compound & symmetry & system & measured & method & remark & result \\
\hline
K$_3$TeO$_3$I & P3 & - & - & r2SCAN meta-GGA & - & formation energy -1.6 eV per atom \\
NiB$_3$ & P-1 & - & - & r2SCAN meta-GGA & - & formation energy 0.0 eV per atom \\
Au$_4$SrS$_3$ & I4/m & - & - & r2SCAN meta-GGA & - & density 7.47 g/cm³; energy above competing phases 93 meV/atom; cohesive energy 3.65 eV/atom \\
GaNi$_4$Mn$_3$ & P4/mmm & - & - & r2SCAN meta-GGA & - & density 7.90 g/cm³; energy above competing phases 32 meV/atom; cohesive energy 4.20 eV/atom; states at Fermi level 0.47 per eV per atom \\
CaB2C2 & I4/mcm & - & - & diffusion Monte Carlo on cohesion (with LDA's fixed nodes) & - & cohesive energy by diffusion Monte Carlo 6.24 eV per atom \\
CoAuS2 & R-3m & - & - & r2SCAN meta-GGA & - & magnetic moment 0.0 μB per atom \\
MnGa4 & Im-3m & (321) surface & - & r2SCAN meta-GGA & - & surface energy 1.1 J/m² \\
AlFe$_5$B$_2$ & I4/mcm & - & - & r2SCAN meta-GGA & - & largest atomic moment 2.56 μB; magnetisation 1.63 T; size of the spin polarisation at Fermi level 18 %; lead of parallel spins over the best other order 65 meV per magnetic atom \\
Ga$_2$Os$_2$Th$_3$ & Immm & - & - & r2SCAN meta-GGA & - & volume 23 Å³ per atom \\
Ni$_5$SiB$_2$ & I4/mcm & (1 0 2) surface, non-spin-polarized & - & r2SCAN meta-GGA & - & surface energy 2.0 J/m² \\
SnBeN$_2$ & Pmc2$_1$ & - & - & r²SCAN+rVV10 & - & computed band gap 1.9 eV \\
In$_4$PdBa & Cmcm & - & - & the RPA on formation and cohesion (on r²SCAN's orbitals) & from fcc In & formation energy by the RPA -0.52 eV per atom \\
Mn$_3$Li$_8$GeO$_9$ & P31m & - & - & r²SCAN+U & - & largest atomic moment 3.89 μB; magnetisation 0.00 T; lead of parallel spins over the best other order -165 meV per magnetic atom \\
TiTa4B6 & Cmmm & - & - & PBEsol+DMFT at 600 K with a fixed double counting & - & magnetic ions' share of the states at the poorer edge of the gap by DMFT, taken as 0 if there is no gap or a wide band sets it 0.00 % \\
Hf$_3$B & P4$_2$/n & - & - & r2SCAN meta-GGA & - & formation energy -0.2 eV per atom \\
wurtzite aluminum nitride & P6$_3$mc & - & density 3.25 g/cm³ (wurtzite, 300 K), cohesive energy 267 kcal/mol (four-coordinate structure) & r2SCAN meta-GGA & - & density 3.27 g/cm³; energy above competing phases -1623 meV/atom; cohesive energy 5.82 eV/atom \\